Computed values

PBEsol gives Mg2Au3Ag3 (100) [Immm] (9.6 Å film) a work function of 4.43 eV.

PBE0 gives scandium tantalate [P21] a computed largest eigenvalue gap in the neighborhood of the Fermi level of 5.426 eV and a computed E_gap (HOMO-LUMO) of 5.426 eV.

MACE-MPA-0 (machine-learned potential) predicts that Ba3SrCu4O8 [Cm] has a G_Hill of 36.17 GPa, a VRH Young's modulus of 94.55 GPa, an ω_max(Γ) of the simulation cell of 539.8 cm⁻¹, a mixing energy relative to SrCuO2 and BaCuO2 in the Cmcm structure of 10.80 meV per atom, a Voigt-Reuss-Hill Poisson ratio ν_VRH of 0.307 and a vL (polycrystal) of 4.835 km/s.

HSE06 predicts that a (10-11) film of Fe3Ga2 (about 8 Å thick, with Cu for the outermost Fe) (remark: doubtful) has a work function of 4.34 eV.

HSE06 gives the neutral Ir vacancy (site 1 of 3) in V2Ru3Ir3 [Pm] (32-atom cell, from the pure elements) (remark: doubtful: it includes the strain energy of another functional's geometry) a formation energy E_f of 3.37 eV.

r²SCAN+SOC gives the (110) surface of Pt5Au [P4/mmm] (7.9 Å film) a work function of 5.59 eV.

PBEsol predicts that a neutral Cu vacancy (site 2 of 3) in PdCu5Zn6 [Cmmm] (36-atom cell, from the pure elements) has a formation energy E_f of 0.79 eV.

r²SCAN+SOC predicts that dihafnium nitride (10-10) [P-3m1] (13.9 Å film) has a work function of 3.67 eV.

WC gives the (010) surface of LaYCo2 [Amm2] (4.0 Å film) (remark: doubtful) a work function of 2.01 eV.

rev-vdW-DF2 gives In on the Si site (next to 1 Mo, 5 Pt and 2 Si) in MoPt2Si3 [Pmc21] (1 in 12) (remark: doubtful: it includes the strain energy of another functional's geometry) an energy of substitution of 1.13 eV.

HSE06 predicts that Mg substituting for Al (site 4 of 6) in Al3AsSb2 [Pm] (1 in 12) (remark: doubtful: it includes the strain energy of another functional's geometry) has an energy of substitution of 0.62 eV.

r²SCAN+SOC gives Hf2W10Mo9C21 [P31m] (close pair) a N(E) within ~0.4 eV of EF of 0.290 states/eV per atom.

HSE06 predicts that HfZr5Al2N2 [Amm2] has a computed bandgap energy of 0.00 eV.

BEEF-vdW gives MgRuRhSi [F-43m] (remark: doubtful: it includes the strain energy of another functional's geometry) a formation enthalpy of -0.58 eV per atom.

DD-RSH-CAM gives Ba2ZrMnO6 [Fm-3m] (remark: not the ground state) a maximum local spin moment of 3.253 μB.

LDA gives Pb on the Ga site (site 2 of 2) in 3R-gallium selenide (1 in 14) (remark: doubtful: it includes the strain energy of another functional's geometry) an energy of substitution of 1.73 eV.

PBEsol predicts that MgSnSb2 (110) [I-42d] (4.6 Å film) has an EA of 4.25 eV.

r2SCAN gives a neutral Pb-on-S antisite defect in MgPb2S2Se [P-3m1] (24-atom cell, from the pure elements) a formation energy E_f of 4.02 eV.

r²SCAN+D3(BJ) gives a sheet of W2S3Te [C2/m] (4 layers) a reciprocal of the direction-averaged inverse hole effective mass of 0.682 m0.

PBEsol predicts that Ag on the Cu site in YScCu2O4 [P-3m1] (1 in 8) has an energy of substitution of 0.50 eV.

PBEsol gives SmRh2Ge2 [I4/mmm] an atomic volume of 17.7 Å^3/atom.

HSE06 predicts that Mo2CoNi2Si4 [Imm2] has a N(E) within ~0.4 eV of EF of 0.351 states/eV per atom.

PET-OMAD-S (machine-learned potential) gives the (11-20) surface of In3GaPAs3 [P3m1] (10.5 Å film) a specific surface energy of 0.51 J/m^2.

PBEsol predicts that the neutral Pd vacancy (site 4 of 4) in La2ZrPd9 [P4/mmm] (24-atom cell, from the pure elements) has a formation energy E_f of 1.89 eV.